[r²SCAN ΔSCF on r²SCAN+rVV10 geometries] a-HfO2 with F coverage of 6.7 nm⁻², surface Hf atom (bonded to 5 O, F and H; 3.4 Å below the adsorbate-free surface's top heavy atom) beside intact adsorbed SiHMe3, coverage 0.84 per nm² (remark: its lab check passed, but had no case like this; one small patch, and a learned potential made the glass; the surface is metastable, as it has a lower form; its calibration, in a metal, may not carry over; less sure for a transition metal in a compound): Hf 4f7/2 core ionization energy (relative to the vacuum level of the surface with no adsorbate, calibrated using one experimental peak) = 22.51 eV